DFT results

ordered In0.5Ga0.5P0.5Sb0.5 [No. 24] was studied in mTASK, where its computed largest spacing between adjacent energy levels near the Fermi level equals 1.169 eV and its computed highest occupied to lowest unoccupied eigenvalue gap equals 1.169 eV.
Within DFT (r2SCAN), AgCs5O2Te [No. 123] is found to have a computed largest spacing between adjacent energy levels near the Fermi level of 1.435 eV and a computed highest occupied to lowest unoccupied eigenvalue gap of 1.435 eV.
Within hybrid DFT (HSE06), a N-for-O substitution (next to 3 Nb) in NbO5Ta [No. 11] (5% N) is found to have a computed largest spacing between adjacent energy levels near the Fermi level of 1.759 eV, a computed highest occupied to lowest unoccupied eigenvalue gap of 1.759 eV, a net spin magnetization integrated over the cell of 1 Bohr magnetons and a largest single-site spin moment (m_max) of 0.570 Bohr magnetons.
A P-for-Te substitution (site 2 of 5) in ordered Cd0.6Hg0.4Te [No. 8] (1 in 15) was studied in hybrid DFT (HSE06), where its computed largest spacing between adjacent energy levels near the Fermi level equals 0.851 eV and its computed highest occupied to lowest unoccupied eigenvalue gap equals 0.000 eV.